Calculated properties

Task: estimate the rev-vdW-DF2 result for the band of the Hf-O stretch of OH bonded to Hf (one mode per cell) at the reacting site after the step O-Hf(C5H5)(NMe2)(OH)* + H2O → O-Hf(C5H5)(OH)2* + HNMe2 (earlier: HfCp(NMe2)3 binds at O-H and loses NMe2 as HNMe2, then H2O replaces the grafted group's NMe2 with OH, releasing HNMe2) on hydroxylated (101) face of α-cristobalite SiO2 with 4.9 OH nm⁻² present as single silanols (cell area 1.6 nm²) (remark: not checked against measurements; the product may have lower forms; less sure, as it couples to atoms that were held).
Answer: infrared intensity I⊥ (per cell, field perpendicular to the surface plane) 0.1 km/mol